Simulation summary

The nitrogen–nitrogen complex (N_{O}–N_{O}) in rutile GeO2 [P42/mnm] (q = 0, S = 1, near-C2h point group) was studied in HSE06, where its net spin on all the Ge atoms equals -0.04 electrons, its net spin on all the N atoms equals 1.80 electrons and its net spin on all the O atoms equals 0.24 electrons.
Within HSE06, a substitutional molybdenum impurity in diamond-cubic Ge [Fd-3m] (experimental lattice constant, charge state 0, spin S = 1, near-Td point symmetry) is found to have a net spin on all the Ge atoms of 0.01 electrons and a net spin on all the Mo atoms of 1.99 electrons.
Mn on Si's site in zinc-blende SiGe [F-43m] (an ordered alloy, charge +1, spin 1, about Td symmetry) was studied in r²SCAN on HSE06 geometries (remark: may be spin-contaminated), where its net spin on all the Ge atoms equals -1.35 electrons, its net spin on all the Mn atoms equals 3.93 electrons and its net spin on all the Si atoms equals -0.58 electrons.
The germanium–sodium complex (Ge_{Si}–Na_{i}) in quartz (SiO2) [P3221] (q = 0, S = 1/2, approximately C1 symmetry) was studied in DD-PBE0 on HSE06 geometries (remark: this charge is never the stable one), where its net spin on all the Ge atoms equals 0.53 electrons, its net spin on all the Na atoms equals 0.00 electrons, its net spin on all the O atoms equals 0.46 electrons and its net spin on all the Si atoms equals 0.01 electrons.